Calculated properties

Formula & Space group & System & Theory & Remark & Average DOS within approximately ±0.2 eV of the Fermi level [states/eV per atom] \\
\hline
BaZnGa(11-20) surface & #194 & 10.9 Å film & TM & - & 0.936 \\
La3Pt2In3(10-10) surface & #189 & 6.7 Å film & r2SCAN & doubtful & 0.773 \\